At the HSE06 on r²SCAN geometries level, a Zn atom (bonded to 4 O at 1.91 to 2.24 Å) in InGaZnO4 quenched into the amorphous state at 3 K ps⁻¹ (pristine structure from quench run 3) (remark: such values missed their lab check; a learned potential made the glass; the sign means little, as η is near 1) shows a quadrupole coupling C_Q of ⁶⁷Zn of -33.5 MHz.